DFT results

compound; space group; case; theory; remark; result
MnGaAl; P42/mmc; -; HSE12s; "doubtful; without LO-TO splitting"; top zone-centre optical mode 337 cm⁻¹
rhombohedral lead mercury tin sulfide Pb₂HgSn₂S₅; #166; -; DFT (PBEsol); doubtful: the cell is unstable against strain in DFT; "C11 55.79 GPa; C12 90.19 GPa; C13 50.30 GPa; C33 84.54 GPa; C44 -54.69 GPa"
tetragonal intermetallic Mn₃FeRh₂; #123; -; OFR2; -; net magnetic moment μ 1.87 μ_B/atom
hexagonal Ni₃Ti₃GeSi₂; #189; -; MS2; -; calculated energy band gap 0.00 eV
hexagonal yttrium molybdenum carbide YMoC₂; #194; -; SG4; -; formation energy -0.26 eV atom⁻¹
trigonal WTaS₃Se; #156; -; DFT-LDA; -; V/N 18.4 Å^3/atom
monoclinic TeS₂; #5; -; HSE06+D3; -; "shortest center-to-vertex distance in the Te coordination polyhedron 2.418 Å; maximum distance from Te to its first-shell neighbors 2.418 Å"
triclinic calcium lead gallium oxide CaPb₃Ga₄O₁₀; #1; -; MACE-MPA-0+D3(BJ) (machine-learned potential); -; "Hill shear modulus 42.88 GPa; Young's modulus (Voigt–Reuss–Hill average) 114.5 GPa; ω_max(Γ) of the simulation cell 695.1 cm⁻¹; alloy formation enthalpy from the Ima2 parent compounds Ca₂Ga₂O₅ and Pb₂Ga₂O₅ 3.170 meV atom⁻¹; ν (Hill average) 0.335; longitudinal sound velocity v_l (polycrystalline) 4.807 km s⁻¹"
rhombohedral NaKO₆At₂; #146; -; HSE06 hybrid DFT; -; calculated energy band gap 2.49 eV
rhombohedral titanium zirconium carbide TiZr₅C₃; #146; -; r2SCAN meta-GGA; -; formation energy -0.71 eV atom⁻¹
monoclinic Zn₃HgTe₃S; #8; -; DFT (PBEsol); -; V/N 27.1 Å^3/atom
rhombohedral calcium tantalum oxide CaTaO₃; #161; -; HSE06 hybrid DFT; -; calculated energy band gap 0.00 eV
tetragonal intermetallic Ti₂VCu; #131; -; OFR2; -; electronic density of states near the Fermi level (within about 0.2 eV) 0.873 states/eV per atom
cubic strontium ruthenium hydride Sr₂RuH₆; #225; -; DFT (PBEsol); -; static dielectric constant ε_0 10.6
tetragonal magnesium zinc selenide MgZn₂Se₃; #115; -; r2SCAN+D3(BJ); -; direction-averaged hole mass m_h (harmonic mean) 0.457 mₑ
trigonal lithium scandium telluride LiScTe₂; #164; -; MACE-MPA-0 (machine-learned potential); -; V/N 26.0 Å^3/atom
tetragonal Ni₂PtPdGeSi; #99; [110] axis strained uniaxially by -1.6%; r2SCAN meta-GGA; -; "electronic density of states near the Fermi level (within about 0.2 eV) 0.171 states/eV per atom; elastic strain energy 2.613 meV atom⁻¹; stress along the uniaxial loading direction (positive for tension) -4.033 GPa"
trigonal lithium scandium selenide LiScSe₂; #164; in the unit cell of LiScS₂; r2SCAN0; -; calculated energy band gap 2.42 eV
orthorhombic titanium molybdenum silicide TiMoSi; #69; -; DFT (PBEsol); -; bulk resistivity at room temperature 47.3 μΩ·cm
PtCuTe4; P2/m; -; WC; -; V/N 24.1 Å^3/atom
orthorhombic lead hafnium tin oxide Pb₂HfSnO₆; #44; -; MACE-MPA-0 (machine-learned potential); -; V/N 15.7 Å^3/atom
rhombohedral GeSi₆C₇; #160; -; r2SCAN meta-GGA; -; "density 3.655 g/cm^3; mean nearest-neighbor separation 1.891 Å; unit-cell edge length a 3.100 Å; unit cell dimension c 53.25 Å; Ge-site bond length averaged over the 4 nearest neighbours 1.939 Å"
monoclinic SrGeV₂O₈; #12; -; r2SCAN meta-GGA; -; calculated minimum vertical band gap 3.748 eV
orthorhombic magnesium tantalum sulfide MgTa₂S₆; #44; -; MACE-MPA-0 (machine-learned potential); -; V/N 22.0 Å^3/atom
tetradymite-type Hf₂PTe₂; #166; -; rVV10; -; V/N 25.4 Å^3/atom
monoclinic Na₂SiGeH₆; #6; -; DFT (PBEsol); -; "lowest optical phonon frequency at Γ (imaginary shown as negative) 65.01 cm⁻¹; ⟨ε_∞⟩ 4.868; mean long-wavelength refractive index 2.206"
tetragonal intermetallic Al₈In; #139; -; PET-OMat-S (machine-learned potential); -; V/N 17.7 Å^3/atom
orthorhombic tantalum zirconium carbide Ta₃ZrC₄; #47; -; r2SCAN meta-GGA; -; calculated energy band gap 0.00 eV
tetragonal cobalt aluminum germanide Co₅Al₄Ge; #123; -; r2SCAN+rVV10; -; "electronic density of states near the Fermi level (within about 0.2 eV) 0.355 states/eV per atom; spin polarization P close to the Fermi level 54.25 %; largest single-site spin moment (m_max) 0.780 μB"
tetragonal rubidium sodium tantalum selenide RbNa₂TaSe₄; #121; 2 GPa; r2SCAN meta-GGA; -; ΔV/V -8.391 %
TiPd; P4/nmm; -; r2SCAN meta-GGA; without LO-TO splitting; top zone-centre optical mode 271 cm⁻¹
monoclinic intermetallic BaSr₇Sn₁₆; #6; -; DFT (PBEsol); doubtful: the cells may differ in a second way, such as a distortion that only some of them made, so their differences needn't come from the stated change; Sn-site bond length averaged over the 3 nearest neighbours 3.031 Å